When RbCu2SbBr6 (space group R-3) is calculated with HSE06 hybrid DFT, the calculated bandgap is 3.00 eV.
When Cs2(NO2)(NO3) (space group Ima2) is calculated with HSE06 hybrid DFT, the calculated bandgap is 4.25 eV.
We ran r2SCAN meta-GGA on Zr3NiAl3Si2 (space group P-62m) and found that its calculated bandgap is 0.00 eV.
We ran HSE06 hybrid DFT on Na4SeO5 (space group I4) and found that its calculated bandgap is 3.35 eV.
We ran HSE06 hybrid DFT on Pd2RuO6 (space group P42/mnm) and found that its calculated bandgap is 0.46 eV.
When LaSc2S4 (space group Cmcm) is calculated with HSE06 hybrid DFT, the calculated bandgap is 0.00 eV.
When MgAg3Al2 (space group P63/mmc) is calculated with r2SCAN meta-GGA, the calculated bandgap is 0.00 eV.
When AuSe (space group I4/m) is calculated with HSE06 hybrid DFT, the calculated bandgap is 0.00 eV. Experiment gives AuSe (β, C2/m) a band gap of 0.7 eV (bulk).